Simulation summary

| Compound | System | Theory | Remark | Result |
|---|---|---|---|---|
| La substituting for Si in a stack of amorphous SiO2 sandwiched between Ru(0001) electrodes, with 1.1 nm⁻² of excess O | 2.8 Å from the outer electrode plane, interface 1, nearest neighbours 4 O, 10.5×10¹³ per cm² | LAK | one site in one model; includes another atom's leaving its site; not checked against measurements | formation energy at the electrode's Fermi level (against double hcp La and Si) -1.77 eV |
| amorphous In-Ga-O with In:Ga = 1:2 | O atom (bonded to 3 Ga; 2.55 Å from the defect) at an O vacancy holding two H (charge 0; as two H on metals; the missing O was bonded to 1 In and 2 Ga; nearest metals Ga at 1.9 Å, In at 2.4 Å, In at 3.1 Å, Ga at 3.3 Å and Ga at 3.4 Å) | HSE06 on r2SCAN geometries | such values missed their lab check; a learned potential made the glass; includes a lasting rearrangement of the glass | nuclear quadrupole coupling constant C_Q of ¹⁷O 7.70 MHz |